DFT results

At the r²SCAN+U level, the calcium lanthanum chromium oxide CaLaCr2O6 (space group Pmn2_1) shows an energy separation to the next valence band of the same spin of 0.00 eV.

At the DFT-r2SCAN level, CuRuO3F (space group P-1) shows an energy separation to the next valence band of the same spin of 0.00 eV.

At the r²SCAN+U level, the indium chromium fluoride In2CrF6 (space group P-1) shows an energy separation to the next valence band of the same spin of 0.74 eV.

According to DFT-r2SCAN, the copper chromium hafnium selenide CuCrHfSe4 (space group Imma) has an energy separation to the next valence band of the same spin of 0.00 eV.

At the r²SCAN+rVV10 level, the potassium dysprosium neptunium selenide K2Dy2NpSe6 (space group C2/m) shows an energy separation to the next valence band of the same spin of 0.01 eV.

According to r²SCAN+U, CoRhF6 (space group P-1) has an energy separation to the next valence band of the same spin of 0.01 eV.

At the r²SCAN+rVV10 level, the bismuth uranium sulfide BiUS4 (space group P2/m) shows an energy separation to the next valence band of the same spin of 0.20 eV.

According to DFT-r2SCAN, the rubidium neptunium fluoride Rb2NpF7 (space group C2/c) has an energy separation to the next valence band of the same spin of 0.00 eV and an energy separation between the spin-up and spin-down valence-band maxima of 1.50 eV.

According to r²SCAN+U, MgMn3O(PO4)3 (space group P21/m) has an energy separation to the next valence band of the same spin of 0.00 eV.

At the r²SCAN+rVV10 level, the potassium cadmium neptunium sulfide K2CdNpS4 (space group P2/m) shows an energy separation to the next valence band of the same spin of 0.18 eV.

According to DFT-r2SCAN, RaLaMgRuO6 (space group I-4) has an energy separation to the next valence band of the same spin of 0.03 eV.

According to DFT-r2SCAN, the sodium copper oxide Na2Cu3O4 (space group C2/m) has an energy separation to the next valence band of the same spin of 0.03 eV.